Calculated properties

## clean Cu(111), reaction [C4H9S]* + CoCp(CO)2 → [C4H9S]Co(C5H5)(CO)* + CO (CoCp(CO)2 = dicarbonyl(cyclopentadienyl)cobalt) at a full inhibitor layer of butanethiol (bound by BuSH → C4H9S* + ½ H2; 6.1 per nm²), less one molecule per cell,, lateral cell area 1.48 nm², under 10 Pa of gas
transition-state theory on r2SCAN+rVV10 results
remark: not checked against measurements; the top may be a constrained point on the way into the layer; with estimated vibrations
log10 of the net rate per site in s⁻¹ at 150 °C, for this reaction in the absence of competing ones: -18.7
log10 of the net rate per site in s⁻¹ at 250 °C, for this reaction in the absence of competing ones: -15.3
log10 of the net rate per site in s⁻¹ at 350 °C, for this reaction in the absence of competing ones: -12.9

## bare Ru(0001), tricarbonyl(trimethylenemethane)ruthenium adsorbed on a full inhibitor layer of 1-hexene (bound by BuCHCH2 → C6H11* + ½ H2; 4.4 per nm²), less one molecule per cell,, 1.57 nm² cell
transition-state theory on rev-vdW-DF2//r2SCAN+rVV10 results
remark: not checked against measurements; it binds more strongly between the inhibitors; rates may be too high at low temperature; with estimated vibrations
Arrhenius E_a for molecular desorption at 250 °C: 0.63 eV
log10[k_des,mol (s⁻¹)] at 150 °C: 10.0
log10[k_des,mol (s⁻¹)] at 250 °C: 11.5
log10[k_des,mol (s⁻¹)] at 350 °C: 12.4

## β-Si3N4(0001) slab with coverages of 6.0 nm⁻² for Si-H and 6.0 nm⁻² for NH, reaction Si-H* + Ru(dmbd)(CO)3 → Si-Ru(CO)3(dmbd·H)* (Ru(dmbd)(CO)3 = tricarbonyl(2,3-dimethylbutadiene)ruthenium), supercell area of 1.50 nm²
r2SCAN+rVV10 results
remark: this method missed its lab check on barriers
surface reaction barrier starting from the adsorbed state: 2.03 eV
transition-state energy relative to the separated reactants: 1.40 eV

## bare Co(0001), reaction C4H7O* + H2O → butanal + OH* at a full inhibitor layer of butanal (bound by butanal → C4H7O* + ½ H2; 6.1 per nm²), 1.47 nm² cell
rev-vdW-DF2//r2SCAN+rVV10 results
remark: r2SCAN+rVV10 missed its lab check on layers' densities and losses; a higher saddle may lie on the way
transition-state energy relative to the separated reactants: 1.33 eV
largest barrier from any local minimum along the path: 0.75 eV

## bare TiN(100) surface, reaction Ru(EtCp)(NC4H4) → C11H12NRu* + H* (by C-H scission, on the surface's metal atoms; Ru(EtCp)(NC4H4) = (ethylcyclopentadienyl)(pyrrolyl)ruthenium) at a full inhibitor layer of acetic acid (bound by AcOH → C2H3O2* + ½ H2; 5.6 per nm²), less one molecule per cell,, supercell area of 1.78 nm²
optB88-vdW//r2SCAN+rVV10 results
remark: not checked against measurements; from a constrained structure, not a true saddle; its electronic state is in doubt
surface reaction barrier starting from the adsorbed state: 1.68 eV

## amorphous Al2O3 with 7.2 OH/nm², reaction SiMe2(NMe2)2 → SiMe2(NMe2)* + NMe2* (with one of the surface's OH pulled off it and onto the Si in the product's settled form, so that the unit has no bond to the surface; SiMe2(NMe2)2 = bis(dimethylamino)dimethylsilane), supercell area of 1.11 nm²
r2SCAN+rVV10 results
remark: this method missed its lab check on barriers; one patch of a glass that a learned potential made; other bonds change too; the saddle covers only part of the step; the slab has a lower form
surface reaction barrier starting from the adsorbed state: 1.68 eV
transition-state energy relative to the separated reactants: 0.27 eV

## amorphous HfO2 with 6.7 OH/nm², reaction C7H18NO3Si* + H* → C7H19NO3Si at a full inhibitor layer of (3-aminopropyl)triethoxysilane (bound by APTES + H* → SiC7H18NO2* + C2H6O; 1.7 per nm²), supercell area of 1.19 nm²
r2SCAN+rVV10 results
remark: one patch of a glass that a learned potential made; the reference surface relaxed to a lower form
transition-state Bader charge of the reacting H atom: 0.63 e
transition-state Bader charge of the reacting N atom: -1.11 e

## bare W(110), reaction WF6 → WF5* + F* at a full inhibitor layer of acetic acid (bound by AcOH → C2H3O2* + ½ H2; 7.4 per nm²), less one molecule per cell,, 1.48 nm² cell
rev-vdW-DF2//r2SCAN+rVV10 results
remark: not checked against measurements; from a constrained structure, not a true saddle; the inhibitors move aside, over an unknown barrier
transition-state energy relative to the separated reactants: 1.47 eV
shift of the transition-state energy by the inhibitor, inhibited less uninhibited surface, each at its best site: 3.05 eV